Computed values

Within GGA-PBE, a (110) slab of AuPd (about 10 Å thick ({100} on the underlying cubic axes)) is found to have a computed E_g of 0.0 eV.